formula & symmetry & case & theory & remark & result \\
\hline
Ni$_{2}$Si$_{2}$Zr & I4/mmm & shear strain of +2.25% between the [100] and [001] directions & r2SCAN & - & density of states within about 0.2 eV of the Fermi level 0.546 states/eV per atom; energy relative to the unstrained cell 2.227 meV/atom; shear stress 2.347 GPa \\
Al$_{4}$C$_{2}$SeSn & P-6m2 & - & PBEsol & - & density of states within about 0.2 eV of the Fermi level 0.157 states/eV per atom \\
Cd$_{4}$MgSr & P4/mmm & - & PBEsol & - & density of states within about 0.2 eV of the Fermi level 0.386 states/eV per atom \\
MnCo2Pb & Fm-3m & - & PBEsol & - & density of states within about 0.2 eV of the Fermi level 0.401 states/eV per atom; mean Fermi velocity 4.953 10⁵ m/s; largest spin moment on one atom 3.186 μB \\
S$_{6}$TaW$_{2}$ & Cm & [010] axis strained uniaxially by -0.8% & LDA & - & density of states within about 0.2 eV of the Fermi level 0.310 states/eV per atom \\
Al$_{2}$Nb & P6$_{4}$22 & - & mBEEF & - & density of states within about 0.2 eV of the Fermi level 0.781 states/eV per atom \\
C$_{4}$HfOZr$_{4}$ & I4/mmm & - & N12 & - & density of states within about 0.2 eV of the Fermi level 0.189 states/eV per atom \\
CoAgAl6 & P-6m2 & - & PBEsol & - & density of states within about 0.2 eV of the Fermi level 0.516 states/eV per atom \\
Pt4NiCu5 & P4/mmm & - & LDA & - & density of states within about 0.2 eV of the Fermi level 1.067 states/eV per atom; spin polarisation near the Fermi level -18.18 %; largest spin moment on one atom 0.279 μB \\
Bi$_{2}$Hf$_{4}$InZr$_{2}$ & Amm2 & - & HISS & - & density of states within about 0.2 eV of the Fermi level 0.257 states/eV per atom \\
Co$_{2}$MoNi & P4/mmm & - & PBEsol & doubtful: the average over energy may be far from the value at the Fermi level itself, and can even change the other way & density of states within about 0.2 eV of the Fermi level 0.832 states/eV per atom \\
L12 TaCo3 & Pm-3m & - & PBEsol & - & density of states within about 0.2 eV of the Fermi level 0.978 states/eV per atom; mean Fermi velocity 2.591 10⁵ m/s; shear modulus (Hill average) 150.8 GPa; Young's modulus (Hill average) 382.4 GPa; elastic constant C11 414.9 GPa; elastic constant C12 204.3 GPa \\
CdMgSTe & I-4m2 & at 6 GPa & MS2 & doubtful: the average over energy may be far from the value at the Fermi level itself, and can even change the other way & density of states within about 0.2 eV of the Fermi level 0.068 states/eV per atom \\
Hf$_{3}$Ru & Pm-3n & - & HSE06 & - & density of states within about 0.2 eV of the Fermi level 0.870 states/eV per atom \\
Hf$_{4}$MoNb$_{4}$ & I4/mmm & [100] axis strained uniaxially by -2.4% & r2SCAN & - & density of states within about 0.2 eV of the Fermi level 1.430 states/eV per atom; energy relative to the unstrained cell 5.215 meV/atom; uniaxial stress, positive in tension -3.448 GPa \\
Mo$_{2}$Te$_{6}$W & C2/m & -1.2% isotropic strain within the (001) plane & rVV10 & doubtful: the average over energy may be far from the value at the Fermi level itself, and can even change the other way & density of states within about 0.2 eV of the Fermi level 0.589 states/eV per atom \\